compound, space group, theory, photocurrent density at saturation [A/cm²]
tetragonal Na2HgSnSe4, "I-4, No. 82", "a photodiode's simulation (drift-diffusion, with HSE06's gap and AMSET on r2SCAN's bands)", 3043.6
skutterudite Sn3Ir2Te3, -, "a photodiode's simulation (drift-diffusion, with HSE06's gap and AMSET on r2SCAN's bands)", 14504.5